Calculations on a neutral vacant W site (VW) in scheelite WCaO$_4$ (under tungsten-rich conditions) with r2SCAN yield a defect formation energy of 13.06 eV.

Calculations on a neutral O vacancy in SrNb6O16 (Amm2) (site 4d at 0 0.19 0.59, O-rich) with r2SCAN (remark: Another defect let the crystal relax to a form that is 4 meV per atom lower, so the crystal is unstable at 0 K, and these numbers are for the undistorted form) yield a defect formation energy of 3.60 eV.

Calculations on a neutral vacant Ba site (VBa) in Cu$_3$NdBa$_2$O$_6$ (#123) (under barium-rich conditions) with r2SCAN yield a defect formation energy of 6.83 eV.

With r2SCAN, we obtain for a neutral O vacancy in Ca2Nb2O7 (P21) (site 2a at 0.37 0.73 0.11, O-rich) a defect formation energy of 5.82 eV.

Calculations on a neutral O vacancy in SrGa12O19 (P63/mmc) (site 6h at 0.82 0.64 0.25, O-rich) with r2SCAN yield a defect formation energy of 4.51 eV.

Calculations on a neutral vacant O site (VO) in InPdLa$_2$O$_6$ (#14) (4e (0.25, 0.69, 0.45), O-rich environment) with r2SCAN yield a defect formation energy of 2.77 eV.

Calculations on a neutral vacant Ca site ($\mathrm{Va_{Ca}}$) in VFeLaCaO$_6$ (#7) (under calcium-rich conditions) with r²SCAN+U yield a defect formation energy of 6.34 eV.

With r2SCAN, we obtain for a neutral Mg vacancy in Mg3N2 (Ia-3) (Mg-rich) a defect formation energy of 5.44 eV.